Calculations on Al4NPAs2 (Pmm2) with PET-OMAD-S (machine-learned potential) yield a bulk modulus K of 88 GPa.

With PET-OMAD-S (machine-learned potential), we obtain for Ti2TaSi6 (C222) a bulk modulus K of 151 GPa.

With DFT-PBEsol, we obtain for Rb₂TeBrCl₃I₂ (Cm, No. 8) a bulk modulus K of 10 GPa.

Calculations on intermetallic Hf₅PtZn₄ (P4/mmm, No. 123) with PET-OMat-S (machine-learned potential) yield a bulk modulus K of 122 GPa.

With PET-MAD-S 1.6 (machine-learned potential), we obtain for titanium molybdenum nitride (Ti₄MoN₄) (I4/m, No. 87) a bulk modulus K of 249 GPa.

With hybrid DFT (HSE06), we obtain for Ag₂AlGaSTe₃ (P1, No. 1) a bulk modulus K of 48 GPa.

With PET-OMAD-S (machine-learned potential), we obtain for La8Ag2Al (C2/m) a bulk modulus K of 38 GPa.

With PET-OMat-S (machine-learned potential), we obtain for intermetallic CoPt₄Pd (P4/mmm, No. 123) a bulk modulus K of 204 GPa.

With DFT-PBEsol, we obtain for Al₃AsP₂ (Cc, No. 9) a bulk modulus K of 82 GPa.

With SevenNet-l3i5 (machine-learned potential), we obtain for scandium tantalum niobium carbide (Sc₃Ta₂NbC₆) (C2/m, No. 12) a bulk modulus K of 214 GPa.

Calculations on hafnium platinum sulfide (Hf₃PtS₈) (P2/m, No. 10) with rVV10 yield a bulk modulus K of 38 GPa.

With hybrid DFT (HSE06), we obtain for intermetallic CrPdAg₂ (P4/mmm, No. 123) a bulk modulus K of 103 GPa.

Calculations on PdNiSn (P21/m) with DFT-PBEsol yield a bulk modulus K of 150 GPa.

With DFT (r2SCAN), we obtain for Cs3KAg2SbAs (Pm) a bulk modulus K of 17 GPa.

With DFT-PBEsol, we obtain for intermetallic LaY₃Au₂ (P4/mmm, No. 123) a bulk modulus K of 54 GPa.

Calculations on Mg₂BrI₃ (Pm, No. 6) with rVV10 yield a bulk modulus K of 20 GPa.

With PET-OMAD-S (machine-learned potential), we obtain for intermetallic Li₂CdLa₃Pd₃ (Amm2, No. 38) a bulk modulus K of 53 GPa.

With MACE-MPA-0 (machine-learned potential), we obtain for calcium manganese nickel phosphide (CaMnNiP₂) (I4̄m2, No. 119) a bulk modulus K of 85 GPa.

Calculations on Zn₂GeSiAs₄ (I4̄, No. 82) with DFT (r2SCAN) yield a bulk modulus K of 74 GPa.

With PET-MAD-S 1.6 (machine-learned potential), we obtain for intermetallic Hf₃Ti₅Ru₂ (P1, No. 1) a bulk modulus K of 130 GPa.

Calculations on tantalum iron cobalt arsenide (TaFeCo₂As₂) (Pmc2₁, No. 26) with SevenNet-l3i5 (machine-learned potential) yield a bulk modulus K of 171 GPa.

With DFT (r2SCAN), we obtain for intermetallic Pd₇CuAu (Cm, No. 8) a bulk modulus K of 178 GPa.

With PET-OMat-S (machine-learned potential), we obtain for intermetallic TiZnBi (I4/mmm, No. 139) a bulk modulus K of 61 GPa.

With DFT (r2SCAN), we obtain for åkermanite-type Sr₂CuSi₂O₇ a bulk modulus K of 97 GPa.

Calculations on Sr6AlInO2 (Fm-3m) with vdW-DF-cx yield a bulk modulus K of 43 GPa.

Calculations on titanium tantalum niobium oxide (Ti₂TaNbO₈) (Immm, No. 71) with DFT-PBEsol (remark: doubtful) yield a bulk modulus K of 229 GPa.

With DFT-PBEsol, we obtain for scandium vanadium boride (ScVB₄) (P6/mmm, No. 191) a bulk modulus K of 244 GPa.

Calculations on Y2PtTe (R-3m) with DFT-PBEsol yield a bulk modulus K of 73 GPa.

With SevenNet-l3i5 (machine-learned potential), we obtain for BaMoFeP2 (I-4m2) a bulk modulus K of 69 GPa.

With DFT-PBEsol, we obtain for IrGeP (Pmn21) a bulk modulus K of 186 GPa.

Calculations on Cd₂Be₄Se₅S (P1, No. 1) with PET-OMAD-S (machine-learned potential) yield a bulk modulus K of 68 GPa.

Calculations on Mg2Si2P3As (C2) with DFT-PBEsol yield a bulk modulus K of 72 GPa.